DFT results

Q: What does HSE06 hybrid DFT give for RhPdAg4 (space group Pmmm, no. 47)?
A: The lowest zone-centre optic mode frequency (negative when imaginary) is 51.30 1/cm.

Task: estimate the DFT (PBEsol) result for Ba3NF3 (space group P2_1/m, no. 11).
Answer: cell volume per atom 22.2 Å³/atom

Task: estimate the PET-OMat-S (machine-learned potential) result for Cs2FeGeTe4 (space group I-42m, no. 121).
Answer: heat of formation -0.47 eV per atom

Task: estimate the HSE06 hybrid DFT result for L12 Pt3Ni (space group Pm-3m, no. 221) (shear strain of +6.75% between the [110] and [001] directions).
Answer: density of states N(E) averaged over approximately E_F ± 0.2 eV 0.575 states/eV per atom, spin polarization ratio near the Fermi energy -0.71 %, largest atomic spin magnetic moment 1.492 μB and shear stress 7.190 GPa

Q: What does rSCAN give for ZrAuGa (space group F-43m, no. 216)?
A: The cell volume per atom is 20.5 Å³/atom.

Task: estimate the DFT (PBEsol) result for MoIr3 (space group P6_3/mmc, no. 194) (biaxially strained by -0.75% in the (0001) plane) (remark: without LO-TO splitting).
Answer: highest phonon wavenumber at q = 0 (without LO–TO splitting) 223 1/cm

Q: What does HSE06 hybrid DFT give for Sb4Te4SeS3 (space group P1, no. 1) (remark: doubtful: this method may have relaxed the cell to another structure than the given one)?
A: The heat of formation is -0.13 eV per atom.

Task: estimate the vdW-DF result for SrRhZn (space group P-6m2, no. 187).
Answer: cell volume per atom 24.6 Å³/atom

Task: estimate the DFT (PBEsol) result for Mg2SnGeP4 (space group I-4, no. 82).
Answer: m_h* (harmonic average over directions) 0.291 m₀, arithmetic mean of the Voigt and Reuss shear moduli 27.98 GPa, aggregate Young's modulus Y (VRH) 73.32 GPa, C11 92.83 GPa and C12 49.60 GPa

Task: estimate the DFT (PBEsol) result for MgIrCuGa (space group F-43m, no. 216) (remark: without LO-TO splitting).
Answer: highest phonon wavenumber at q = 0 (without LO–TO splitting) 319 1/cm

Q: What does PET-OMat-S (machine-learned potential) give for Ir2CuNi (space group I-4m2, no. 119)?
A: The B_0 is 241 GPa.

Task: estimate the PET-OMAD-S (machine-learned potential) result for Cd2Hg2ZnS5 (space group R3m, no. 160).
Answer: heat of formation -0.47 eV per atom

Q: What does r2SCAN meta-GGA give for K2Mg3GeP4 (space group C222, no. 21)?
A: The cell volume per atom is 24.7 Å³/atom.

Q: What does r2SCAN meta-GGA give for MgRuIn (space group Pmmm, no. 47)?
A: The density of states N(E) averaged over approximately E_F ± 0.2 eV is 0.662 states/eV per atom and the Fermi-surface average of v_F is 4.381 10⁵ m/s.

Task: estimate the r2SCAN meta-GGA result for In4AsBi3 (space group R3m, no. 160).
Answer: lowest zone-centre optic mode frequency (negative when imaginary) 21.85 1/cm

Q: What does WC give for AuBiS2 (space group R-3m, no. 166) (biaxially strained by +0.75% in the (0001) plane)?
A: The cell volume per atom is 29.0 Å³/atom.

Task: estimate the DFT-LDA result for BaMn2Sb2 (space group Fmmm, no. 69).
Answer: net spin moment 1.34 μB/atom

Task: estimate the HSE06 hybrid DFT result for HfCu2 (space group P6/mmm, no. 191) (biaxially strained by +1.5% in the (0001) plane).
Answer: lowest zone-centre optic mode frequency (negative when imaginary) 109.8 1/cm

Q: What does DFT (PBEsol) give for Sc2InN3 (space group Immm, no. 71) (under 5 GPa pressure)?
A: The cell volume per atom is 11.4 Å³/atom.

Task: estimate the DFT (PBEsol) result for LuZrGe4 (space group Pm, no. 6) (remark: doubtful: it relaxed to a cell whose proportions differ from the given one's by over 8%).
Answer: Debye temperature from elastic constants 367.0 K

Task: estimate the BEEF-vdW result for WFeCoSi (space group F-43m) (on the lattice of NbFeCoSi) (remark: without LO-TO splitting).
Answer: highest phonon wavenumber at q = 0 (without LO–TO splitting) 270 1/cm

Task: estimate the PET-OMAD-S (machine-learned potential) result for Ni2PtAg3Bi6 (space group R-3, no. 148) (+1% (0001) biaxial strain, out-of-plane dimension fixed).
Answer: lowest zone-centre optic mode frequency (negative when imaginary) 46.56 1/cm

Task: estimate the optB88-vdW result for Ba4Se3Te (space group I4/mmm, no. 139) (remark: doubtful: it includes the strain energy of another functional's geometry).
Answer: heat of formation -2.08 eV per atom

Task: estimate the HSE06 hybrid DFT result for CuAgCoBr4 (space group I-4, no. 82) (+1.5% uniaxial deformation along [110]).
Answer: largest atomic spin magnetic moment 2.657 μB